formula	system	theory	remark	result
Si(001)-(2×1):H at an in-plane strain of +1.5%	reaction BH3(g) + H* → BH2* + H2(g) (exchange with a surface group; the two bonds swap partners) at a surface Si atom, surface supercell of 2.44 nm²	ωB97M-V//r2SCAN+rVV10 with a CCSD(T) cluster correction	not checked against measurements; a higher saddle may lie on the way; no saddle was found	activation barrier from the adsorbed state 0.70 eV; overall energy barrier including desorption (largest rise from any state to a later one) 0.70 eV
methylated a-SiO2 (SiOCH model) with 2.8 Si-CH3 and 1.4 OH per nm²	reaction HexSH → C6H13S* + H* (by S-H scission, opening one of the surface's Si-O bonds; HexSH = hexanethiol), supercell area of 1.45 nm²	r2SCAN+rVV10	this method missed its lab check on barriers; one patch of a glass that a learned potential made; the slab may have a lower form	Ea from the adsorbed state 1.84 eV; ETS − E(separated reactants) 0.97 eV
Si(001)-(2×1):H with one Ge atom in the nearest like top-layer position not directly bonded to the reaction site, which is itself not part of the H coverage	reaction Si2H6(g) → SiH3* + SiH3* (dissociative adsorption) at the two atoms of one dimer (bare Si and bare Si), surface supercell of 2.36 nm²	RPBE//r2SCAN+rVV10	r2SCAN+rVV10 missed its lab check on barriers	activation barrier from the adsorbed state 0.66 eV; saddle-point energy relative to the separated reactants 0.83 eV; reverse barrier 2.72 eV; overall reaction barrier, maximum energy rise from any state to a subsequent state 0.83 eV
Si3N4 (amorphous, surface F: 4.3 nm⁻², surface NH: 4.3 nm⁻²)	etch step (*N)SiF3 + H(g) → *N• + SiHF3(g) (H• breaking the last Si-N back bond, from the Si side; once the site has reacted with 2 HF), at a site with one Si that starts bonded to F at 1.57, F at 1.58, F at 1.58 and N at 1.67 Å, whose 1.67 Å bond breaks, 1.16 nm² cell	r2SCAN+rVV10	this method missed its lab check on barriers; its edge-sharing tetrahedra may be unusually reactive; no saddle was found; one patch of a glass that a learned potential made; one site of one small amorphous model; semilocal DFT tends to lower or remove radicals' barriers; the surface is metastable, as it has a lower form	energy barrier from the adsorbed reactants to the transition state 1.12 eV; overall energy barrier (largest increase from any state to a subsequent one, including desorption) 1.12 eV
α-phase Al2O3(0001) surface after hydroxylation, with an areal density of bridging OH of 15.3 nm⁻²	reaction OH* + aniline → NHPh* + H2O (surface group's replacement), surface supercell of 1.37 nm²	rev-vdW-DF2//r2SCAN+rVV10	not checked against measurements; a higher saddle may lie on the way; a lower path may exist; the product isn't quite the equation's	activation barrier from the adsorbed state 2.62 eV; saddle-point energy relative to the separated reactants 1.99 eV; reverse reaction barrier relative to the adsorbed product state 0.73 eV; overall energy barrier including desorption (largest rise from any state to a later one) 3.07 eV
clean (100)-oriented TiN surface	reaction H2 → H* + H* (on the surface's metal atoms), supercell area of 1.16 nm²	RPBE//r2SCAN+rVV10	r2SCAN+rVV10 missed its lab check on barriers; its electronic state is in doubt	Ea from the adsorbed state 1.30 eV
OH-terminated amorphous HfO2 (6.7 OH/nm²)	reaction O-H* + MoO2Cl2 → O-MoO2Cl* + HCl (first ligand exchange), surface supercell of 1.19 nm²	HSE06-D3(BJ)//r2SCAN+rVV10	r2SCAN+rVV10 missed its lab check on barriers; one patch of a glass that a learned potential made; the saddle may be that of another motion	activation barrier from the adsorbed state 0.82 eV; saddle-point energy relative to the separated reactants -1.06 eV
(0001) face of 4H-SiC with every outermost silicon atom terminated by a single OH	etch step (*C)3Si(OH) + HCl(g) → (*C)3SiCl + H2O(g) (HCl replacing OH), in-plane cell area of 0.98 nm²	RPBE//r2SCAN+rVV10	r2SCAN+rVV10 missed its lab check on barriers; on the hexagonally stacked one of this polytype's two terraces; the saddle may be that of another motion	energy barrier from the adsorbed reactants to the transition state 2.36 eV; relative TS energy (separated reactants = 0) 2.37 eV; activation energy of the reverse reaction starting from the adsorbed products 1.96 eV